Computed values

Compound	Case	Functional	Remark	Result
4-atom Mo cluster on hydroxylated monoclinic HfO2(-111), with 2.3 terminal OH and 2.3 bridging OH per nm²	lowest-energy geometry found, no chemical reaction with the support	r2SCAN+rVV10	this method missed its lab check; may include a change of the surface itself; rests on an intact structure that is metastable against reacting with the surface	E_(N−1) + E1 − EN (adsorbed clusters and isolated adatom) 2.79 eV
Cu_5 on α-cristobalite SiO₂(101) with 4.9 Cl/nm²	lowest-energy geometry found, no chemical reaction with the support	r2SCAN+rVV10	this method missed its lab check; rests on an intact structure that is metastable against reacting with the surface	E_(N−1) + E1 − EN (adsorbed clusters and isolated adatom) 2.26 eV
Ru_4 on clean ZrN(100)	lowest-energy geometry found, no chemical reaction with the support	r2SCAN+rVV10	this method missed its lab check; the program warned about an electronic state	E_(N−1) + E1 − EN (adsorbed clusters and isolated adatom) 0.55 eV
Ta_4 on clean TaC(100)	lowest-energy geometry found, no chemical reaction with the support	RPBE	the same calculation in r2SCAN+rVV10 missed its lab check; rests on an intact structure that is metastable against reacting with the surface	E_(N−1) + E1 − EN (adsorbed clusters and isolated adatom) 3.27 eV
Rh_5 on clean NiAl(110)	lowest-energy geometry found, no chemical reaction with the support	RPBE	the same calculation in r2SCAN+rVV10 missed its lab check; a larger cell may hold a lower, longer shape	E_(N−1) + E1 − EN (adsorbed clusters and isolated adatom) 0.48 eV
Ag_4 on clean GaAs(110)	lowest-energy geometry found, no chemical reaction with the support	r2SCAN+rVV10	this method missed its lab check; the program warned about an electronic state; the flat form isn't level	E_(N−1) + E1 − EN (adsorbed clusters and isolated adatom) 0.81 eV
a 5-atom Ta cluster on TiN(111), with a full layer of O in the places of the next N	lowest form found, unreacted with the surface	GGA-PBEsol	the same calculation in r2SCAN+rVV10 missed its lab check; a much lower form may have been missed; a larger cell may hold a lower, longer shape; rests on an intact structure that is metastable against reacting with the surface; a cluster reacted with the surface in this method; an idealized termination; the flat form isn't level	E_(N−1) + E1 − EN (adsorbed clusters and isolated adatom) 0.47 eV
Ni_6 on hydroxylated α-Al₂O₃(0001) (15.3 bridging OH nm⁻²)	lowest-energy geometry found, no chemical reaction with the support	r2SCAN+rVV10	this method missed its lab check; may include a change of the surface itself; the flat form isn't level	E_(N−1) + E1 − EN (adsorbed clusters and isolated adatom) 2.04 eV
6-atom magnesium cluster on the (111) surface of silicon, each top Si atom capped by one H	lowest-energy geometry found, no chemical reaction with the support	r2SCAN+rVV10	this method missed its lab check; a larger cell may hold a lower, longer shape; rests on an intact structure that is metastable against reacting with the surface	E_(N−1) + E1 − EN (adsorbed clusters and isolated adatom) 0.75 eV; energy cost of dividing into two surface-bound clusters with 4 and 2 atoms 1.07 eV
Fe cluster with 5 atoms on Ru(0001)	lowest-energy geometry found, no chemical reaction with the support	r2SCAN+rVV10	this method missed its lab check; a larger cell may hold a lower, longer shape; the program warned about an electronic state; its magnetic state differs between methods	E_(N−1) + E1 − EN (adsorbed clusters and isolated adatom) 0.28 eV
a 4-atom Ta cluster on Cu(111)	lowest form found, unreacted with the surface	r2SCAN+rVV10	this method missed its lab check; rests on an intact structure that is metastable against reacting with the surface	E_(N−1) + E1 − EN (adsorbed clusters and isolated adatom) 2.88 eV
Mo cluster with 5 atoms on Ir(111)	lowest-energy geometry found, no chemical reaction with the support	RPBE	the same calculation in r2SCAN+rVV10 missed its lab check; rests on an intact structure that is metastable against reacting with the surface	E_(N−1) + E1 − EN (adsorbed clusters and isolated adatom) 0.54 eV
adsorbed gold cluster of 6 atoms on clean distorted cubic TaN(100)	lowest-energy geometry found, no chemical reaction with the support	r2SCAN+rVV10	this method missed its lab check; the thin slab's layers came apart, and that gain counts as binding; a larger cell may hold a lower, longer shape; the slab's magnetism may be an artefact; a soft, vacancy-free slab, unlike the real crystal	E_(N−1) + E1 − EN (adsorbed clusters and isolated adatom) 0.34 eV; energy cost of dividing into two surface-bound clusters with 4 and 2 atoms 1.09 eV
a 3-atom Mo cluster on monolayer WSe2	lowest form found, unreacted with the surface	rev-vdW-DF2	the same calculation in r2SCAN+rVV10 missed its lab check; rests on an intact structure that is metastable against reacting with the surface; a cluster changed between flat and heaped in this method; the flat form isn't level	E_(N−1) + E1 − EN (adsorbed clusters and isolated adatom) 3.02 eV
Pt cluster with 5 atoms on Ti(0001)	lowest-energy geometry found, no chemical reaction with the support	r2SCAN+rVV10	this method missed its lab check; a larger cell may hold a lower, longer shape; the slab's magnetism may be an artefact	E_(N−1) + E1 − EN (adsorbed clusters and isolated adatom) 0.35 eV
W_3 on clean GaN(10-10)	lowest-energy geometry found, no chemical reaction with the support	GGA-PBEsol	the same calculation in r2SCAN+rVV10 missed its lab check; rests on an intact structure that is metastable against reacting with the surface	E_(N−1) + E1 − EN (adsorbed clusters and isolated adatom) 1.67 eV